When Mg₂Ge₂As₃P [C2, no. 5] is calculated with hybrid DFT (HSE06) (remark: doubtful: it includes the strain energy of another functional's geometry), the energy of mixing ΔE_mix (reference states: MgGeP₂ and MgGeAs₂, both in space group I4̄2d) is 2.347 meV per atom.